Calculated properties

At the ωB97M-V//ωB97X-D3(BJ) level, gaseous Ni(OH) (name: hydroxonickel) (remark: a ground state's spin is unsure) shows a Ni 4s share of the extra electron's orbital in the relaxed anion of 66 %, a O 2p share of the extra electron's orbital in the relaxed anion of 8 %, a share of the extra electron's orbital in the relaxed anion that lies outside the free atoms' occupied shells of 21 % and a root-mean-square radius of the extra electron's orbital in the relaxed anion of 2.2 Å.